Calculations on CuCo₂Hf₃ (P4/mmm) with HSE06 yield a lowest optical-branch frequency at the BZ center (negative for an imaginary mode) of 37.96 cm^-1.
Calculations on cassiterite (stannic oxide) (+1.6% strain along [110], no Poisson relaxation) with GGA-PBEsol yield a lowest optical-branch frequency at the BZ center (negative for an imaginary mode) of 113.7 cm^-1.
With GGA-PBEsol, we obtain for Sr2MgAl (P4mm) a lowest optical-branch frequency at the BZ center (negative for an imaginary mode) of 55.16 cm^-1.
With HSE06, we obtain for CoPt3O6 (Cmmm) (at 4 GPa) (remark: not the ground state) a lowest optical-branch frequency at the BZ center (negative for an imaginary mode) of 111.8 cm^-1.
Calculations on GaAl₂CuLa (I4mm) (+3% biaxial (001) strain at constant perpendicular cell length) with HSE06 yield a lowest optical-branch frequency at the BZ center (negative for an imaginary mode) of 95.26 cm^-1.
With GGA-PBEsol, we obtain for NiCs₂Br₅ (I4mm) a lowest optical-branch frequency at the BZ center (negative for an imaginary mode) of 31.66 cm^-1.
Calculations on SiSn (P6₃mc) ((0001) plane strained biaxially by -0.5%) with HSE06 yield a lowest optical-branch frequency at the BZ center (negative for an imaginary mode) of 38.17 cm^-1.
With GGA-PBEsol, we obtain for TiNbAu (P4/nmm) (+0.8% uniaxial strain along [100]) a lowest optical-branch frequency at the BZ center (negative for an imaginary mode) of 82.34 cm^-1.
With PET-MAD-S 1.6 (machine-learned potential), we obtain for HfZn₂O₄ (Imma) a lowest optical-branch frequency at the BZ center (negative for an imaginary mode) of 40.11 cm^-1, an average lattice thermal conductivity at room temperature of 5.168 W/mK and a Tr(κL)/3 at room temperature with zero isotopic mass variance of 5.208 W/mK.
Calculations on Ta₂Se₃ (P2₁/m) (+2.4% biaxial (100) strain at constant perpendicular cell length) with GGA-PBEsol yield a lowest optical-branch frequency at the BZ center (negative for an imaginary mode) of 69.67 cm^-1.
With PET-MAD-S 1.6 (machine-learned potential), we obtain for Pd₂Co₂Sr₃BaN₂ (Fmmm) a lowest optical-branch frequency at the BZ center (negative for an imaginary mode) of -44.60 cm^-1.
Calculations on CsRbCd2P2 (P4mm) (+1.6% biaxial strain in the (001) plane) with PBEsol0+SOC yield a lowest optical-branch frequency at the BZ center (negative for an imaginary mode) of 63.13 cm^-1.